Mg2CoPtSb2 [P-4m2] by PBEsol (remark: doubtful) => energy of mixing ΔE_mix (reference states: MgCoSb and MgPtSb, both in space group F-43m) -4.933 meV/atom